Compound	Case	Functional	Principal ¹⁷O hyperfine value (smallest in size) [MHz]	Principal ¹⁷O hyperfine value (middle in size) [MHz]	Principal ¹⁷O hyperfine value (largest in size) [MHz]	Core-polarization part of the isotropic ¹⁷O hyperfine coupling [MHz]
monoclinic HfO2	Ta_{Hf}-Mg_{Hf}, charge -2, spin 1/2, about C1 symmetry, nucleus: O with 3 Hf at 2.11 to 2.26 Å and 1 Ta at 2.21 Å, 2.21 Å from the atom with the most spin	DFT-HSE06	3.62	5.50	-7.63	1.71